Simulation summary

At the DFT (PBE) level, nickel germanide (Pmmn) shows a formation enthalpy of -0.21 eV per atom.